Sr3CaZn2 in P4mm, No. 99
functional: r²SCAN+SOC
remark: doubtful: it includes the strain energy of another functional's geometry
energy of formation: -0.13 eV per atom

SnGe2C3Si2 in P1, No. 1
functional: revTPSS
remark: doubtful: it includes the strain energy of another functional's geometry
energy of formation: 0.31 eV per atom

NdTeCl in P4/nmm
functional: r²SCAN
energy of formation: -2.19 eV per atom

Zr3S5Te in P31m, No. 157, freestanding sheet, 1 layer
functional: r²SCAN+D3(BJ)
energy of formation: -1.66 eV per atom

Al2GeTe in I-42d, No. 122
functional: PBEsol
energy of formation: -0.15 eV per atom

LiScRu2O6 in Pmc2_1, No. 26
functional: N12
remark: doubtful: it includes the strain energy of another functional's geometry
energy of formation: -1.68 eV per atom

Ca2BiSbO7 in Imma
functional: SevenNet-0 (machine-learned potential)
energy of formation: -1.94 eV per atom

In3Ga3PAs5 in Cm
functional: PBEsol
energy of formation: -0.23 eV per atom

Ta2NbSe12I in P-421c
functional: r²SCAN
energy of formation: -0.64 eV per atom

Ca2Au3Ag in Fmmm
functional: r²SCAN
energy of formation: -0.65 eV per atom

MnFeAu4Pd3 in Cm, No. 8
functional: HSE06
energy of formation: -0.32 eV per atom

Ca3Mn2CoRu3P6 in F222
functional: SOGGA11
remark: doubtful: it includes the strain energy of another functional's geometry
energy of formation: -0.90 eV per atom

MnPtCu2 in I4/mmm
functional: HSE06
remark: doubtful: it includes the strain energy of another functional's geometry
energy of formation: -0.36 eV per atom

RbSnInCl6 in P312, No. 149
functional: PET-OMAD-S (machine-learned potential)
energy of formation: -1.32 eV per atom

HfTi2Pt2NiAl3 in Amm2, No. 38
functional: BLYP
energy of formation: -0.87 eV per atom

Na2HfI6 in R-3, sheet, 1 layer
functional: PET-OMat-S+D3(BJ) (machine-learned potential)
energy of formation: -1.31 eV per atom

MnRhCoZn in F-43m
functional: r²SCAN
remark: doubtful
energy of formation: -0.20 eV per atom

BaSrGeS4 in P2_1/m, No. 11
functional: r²SCAN+SOC
energy of formation: -1.71 eV per atom

Y3Sc3P2As3Sb in Cm, No. 8
functional: WC
remark: doubtful: it includes the strain energy of another functional's geometry
energy of formation: -1.46 eV per atom

Nb2W6Mo3 in C2/m, No. 12
functional: HSE06
remark: doubtful: it includes the strain energy of another functional's geometry
energy of formation: -0.04 eV per atom

AlB4N4P in Cm, No. 8
functional: TM
remark: doubtful: it includes the strain energy of another functional's geometry
energy of formation: -0.76 eV per atom

Ag8CuIn5 in P3m1, No. 156
functional: PBEsol+D3(BJ)
remark: doubtful: it includes the strain energy of another functional's geometry
energy of formation: 0.09 eV per atom

ScNiAlN in P4/nmm, No. 129
functional: SevenNet-0 (machine-learned potential)
remark: doubtful: it relaxed to a cell whose proportions differ from the given one's by over 8%
energy of formation: -0.92 eV per atom

V3PtN in C2/m
functional: r²SCAN
energy of formation: -0.84 eV per atom

VSb3Se8 in R-3m, No. 166, freestanding sheet, 1 layer
functional: rVV10
energy of formation: -0.15 eV per atom

Rh3Ga in Pm-3m, No. 221
functional: HSE06
remark: doubtful: it includes the strain energy of another functional's geometry
energy of formation: -0.40 eV per atom

Zr4Pd2Bi3Sb3 in Fmm2
functional: PBEsol
energy of formation: -0.49 eV per atom

Ta3Nb3In2 in I4mm, No. 107
functional: optB88-vdW
energy of formation: 0.04 eV per atom

Y6P2As3Sb in C2/m
functional: PET-OMat-S (machine-learned potential)
energy of formation: -1.50 eV per atom

Zr3FeN in Cmcm
functional: r²SCAN+rVV10
energy of formation: -0.85 eV per atom

TaRhNiCu in I-4m2, No. 119
functional: SevenNet-l3i5 (machine-learned potential)
energy of formation: -0.35 eV per atom

Co4Cu3 in R-3m, No. 166
functional: PBEsol
energy of formation: 0.06 eV per atom